DFT results

Experimentally, CsI (Pm-3m) has a band gap of 6.2 eV. We ran PBE on CsCl-type CsI (space group Pm-3m) and found that its calculated bandgap is 3.69 eV. When Cs2ZnGe3Te8 (P212121) is measured, the band gap is 1.07 eV (orthorhombic). We ran revTPSS on Cs2ZnGe3Te8 (space group P212121) and found that its calculated bandgap is 0.61 eV.